DFT results

fergusonite lutetium niobate (space group C2/c); HSE; mean distance from Nb to its 4 nearest neighbours 1.877 Å